## CoAl3 (space group P42/mnm), neutral Al-on-Co antisite, 32-atom cell
GGA-PBEsol results
DOS within ~0.4 eV of E_F: 0.369 states/eV per atom

## Zr2PbC MAX phase, neutral V_C center, 32-atom host supercell
r2SCAN meta-GGA results
avg. 1NN radial relaxation around the defect (+ outward, − inward): 0.074 Å
maximum host-atom displacement Δr_max: 0.075 Å